First-principles data

## TiCo6Ge6 (P6/mmm, #191), -3% [11-20] uniaxial strain, lateral dimensions fixed
r2SCAN meta-GGA results
E(ε) − E(0): 12.67 meV/atom
stress along the uniaxial loading direction (positive for tension): -10.78 GPa

## Nb3GeO6 (P6322, #182), using the Nb3SnO6 cell parameters
HSE06 hybrid DFT results
theoretical VBM–CBM gap: 0.00 eV

## HfPdAgAl (P-42m, #111)
optB86b-vdW results
remark: doubtful: it includes the strain energy of another functional's geometry
formation enthalpy: -0.48 eV per atom

## Cd4ZnSe3STe (C2), C2 order with 50% unlike pairs
DFT (PBEsol) results
remark: doubtful: it relaxed to a cell whose proportions differ from the given one's by over 8%
m_e*: 0.06 m_e

## NaLi2Rh3S6 (R-3), +1.6% uniaxial strain along [0001], other dimensions held
GLLB-SC results
remark: doubtful
m_e*: 0.44 m_e

## Zr4Ag3Au5 (I4mm)
r2SCAN meta-GGA results
D_calc: 12.07 g/cm^3
mean NN distance: 2.869 angstrom
lattice parameter along the a axis: 4.969 angstrom
c lattice constant: 18.65 angstrom
average Zr-site bond length (12 nearest neighbors): 3.124 angstrom

## AlB2 (P6/mmm), -1% uniaxial strain along [1-100]
HSE12 results
theoretical VBM–CBM gap: 0.00 eV

## MnFe11Ir4 (Pm-3m, #221)
DFT (PBEsol) results
theoretical VBM–CBM gap: 0.00 eV

## Hf2WS2Se4 (P3m1, #156), +1.2% axial strain in the [1-100] direction
DFT-LDA results
theoretical VBM–CBM gap: 0.00 eV

## GaAl5P6 (P31m, #157), +1% [11-20] uniaxial strain, lateral dimensions fixed
GFN1-xTB (tight binding) results
E(ε) − E(0): 0.817 meV/atom
stress along the uniaxial loading direction (positive for tension): 1.161 GPa

## Ti2CoSb (P21/m, #11)
r2SCAN meta-GGA results
D_calc: 6.765 g/cm^3
mean NN distance: 2.439 angstrom
lattice parameter along the a axis: 5.395 angstrom
b lattice parameter: 3.649 angstrom
c lattice constant: 7.221 angstrom
conventional unit-cell parameter β: 107.3 degrees

## VCo4Ga3 (Cmcm, #63), at 2.5 GPa
r2SCAN meta-GGA results
volume: 11.5 A^3/atom